| compound | case | theory | remark | ω_harm [cm-1] |
|---|---|---|---|---|
| Rh(111) with no preadsorbed species | band of the antisymmetric deformation of CH3 bonded to C (the higher in wavenumber of 2 such; one mode per cell) at the reacting site before the step Et* + H* → C2H6 (earlier: C2H6 dissociates at a bond to H), simulation cell of 1.0 nm² | rev-vdW-DF2 | such values missed their lab check in r2SCAN+rVV10 | 1414 |